DFT results

Within LDA, CaLa2TiO6 [R-3, no. 148] is found to have a computed smallest direct gap of 3.313 eV.
ZrPtGe2 [P4/nmm, no. 129] was studied in r2SCAN, where its D(E) averaged from about 0.2 eV below to about 0.2 eV above EF equals 0.490 states/eV per atom.
ordered In0.2Ga0.8P0.4As0.6 [Imm2, no. 44] (-1.5% biaxial strain in the (001) plane) was studied in PBEsol, where its electron band mass equals 0.05 m₀.
Within r²SCAN+rVV10, Ga2AlN2Sb [P6_3mc, no. 186] is found to have a volume of 16 A^3/atom.